First-principles data

Zn3AsCl2I (Pm)
functional: r²SCAN
calculated smallest direct gap: 1.733 eV